First-principles data

Compound	Space group	Case	Functional	Remark	Surface formation energy [J/m2]
orthorhombic HfWRe2N6	C2221, No. 20	(101)-oriented surface	r²SCAN	perhaps lowered by a distortion	2.50
cubic Cs2RbBiTe3	P213, No. 198	(111)-oriented surface	r2SCAN+rVV10	-	0.25
tetragonal MnCu3	I4/mmm, No. 139	(001)-oriented surface	r²SCAN	-	1.76
tetragonal ZrRuOsSi	P4/nmm, No. 129	(001)-oriented surface	r²SCAN	-	2.32